compound  symmetry  functional  spectral width of the indefinite-permittivity range [eV]  mean ε2 over 800–2500 nm (interband only, no Drude term)
orthorhombic Ga2Pd2Sc  Pmmn, #59  r²SCAN  0.00  35
orthorhombic SnNi2Sc2  Cmmm, #65  r²SCAN  0.00  28
rhombohedral AgPt2Fe  R-3m, #166  r²SCAN  0.00  31
Ag3GaAl2  P21/m  r²SCAN  0.00  61